Computed values

When defect complex V_O + 2 H near the heterointerface of an amorphous HfO2 film on amorphous InGaZn4O7 (z = 2.7 Å into amorphous InGaZn4O7, with z = 0 at interface 1) is calculated with r2SCAN (remark: one site in one model; the passivant doesn't stay bonded at the defect; this method missed its lab check), the anharmonic oxygen-hydrogen stretching wavenumber, charge +4 is 2937 cm⁻¹.